DFT results

Q: What does r²SCAN+rVV10 with HSE06 band edges give for a film of antifluorite Ir₂P (110) on cubic RbCaF₃ (110), fit 2 (remark: this method failed a lab check: a barrier's change between two metals on one substrate)?
A: The n-SBH is 3.52 eV and the p-SBH is 5.20 eV.

Task: estimate the r²SCAN+rVV10 result for orthorhombic Sr₃As₄ (010) covered by tetragonal Cr₅B₃ (112).
Answer: shortest nearest-neighbour distance across the interface 2.14 Å and interface dipole 1.64 eV

Task: estimate the r²SCAN+rVV10 with HSE06 band edges result for monolayer WS2 on Ta(110) (remark: this method failed a lab check: a barrier's change between two contacts, against spectra).
Answer: n-SBH 0.828 eV and p-SBH 1.24 eV

Q: What does r²SCAN+rVV10 with HSE06 band edges give for 1L-SnS in contact with CoSi₂ (111) (remark: this method failed a lab check: a barrier's change between two contacts, against spectra)?
A: The n-SBH is 1.30 eV and the p-SBH is 0.836 eV.